Computed values

* LaMg$_{2}$O$_{6}$Ta [R-3], at p = 5 GPa: DFT-r2SCAN computed lowest direct band-gap energy E$_{dir}$ 4.880 eV
* HgLi$_{2}$Se$_{4}$Si [Pmn2$_{1}$]: DFT-r2SCAN optical absorption threshold at 10 per micron 2.551 eV, optical reflectivity at a wavelength of 589 nm 24.01 %, refractive index n (λ = 589 nm) 2.920, extinction coefficient at 589 nm 0.064, refractive index n (λ = 193 nm) 2.494, extinction coefficient at 193 nm 1.366
* Hf5In2N3 [R-3m]: PET-OMat-S (machine-learned potential) ΔE$_{f}$ -1.20 eV atom⁻¹
* O$_{4}$Pb$_{3}$ [P4$_{2}$/mbc], -1.2% uniaxial strain parallel to [110]: DFT-r2SCAN directional harmonic mean hole mass ⟨1/m$_{h}$*⟩⁻¹ 1.114 mₑ, E(ε) − E(0) 0.726 meV per atom, uniaxial stress (+ tensile, − compressive) -0.828 GPa
* V6WPd [Pmmm]: DFT-HSE06 DOS within ~0.4 eV of E$_{F}$ 0.577 states/eV per atom
* Ga$_{5}$H$_{9}$ [I4mm], at p = 1 GPa: GW (G₀W₀@PBEsol) computed bandgap 3.72 eV
* CaTiP2O8 [C2/m], +2.4% biaxial strain in the (100) plane: GLLB-SC computed lowest direct band-gap energy E$_{dir}$ 4.515 eV
* BeP$_{2}$ [P2$_{1}$/c]: DFT-HSE06 shortest Be–neighbor distance in the first coordination shell 2.121 Å, maximum first-shell Be–neighbour separation r$_{max}$ 2.225 Å
* C$_{3}$Hf$_{2}$V$_{2}$ [R3m]: DFT-PBEsol DOS within ~0.2 eV of E$_{F}$ 0.534 states/eV per atom
* Mn$_{4}$Pt$_{5}$ [I4/mmm]: DFT-PBEsol computed bandgap 0.00 eV
* NbRe$_{3}$Se$_{6}$Te$_{2}$ [P3m1]: PET-OMAD-S (machine-learned potential) (remark: doubtful: it includes the strain energy of another functional's geometry) ΔE$_{f}$ -0.18 eV atom⁻¹
* AgAu$_{4}$Ba$_{2}$Sb$_{3}$ [P-4m2], +2.25% strain along the [110] axis, no transverse cell relaxation: DFT-PBEsol computed bandgap 0.00 eV